{"compound": "Cs3LiAg2Te3", "space_group": "Cmcm", "method": "r2SCAN+rVV10", "average volume per atom [Å^3/atom]": 37}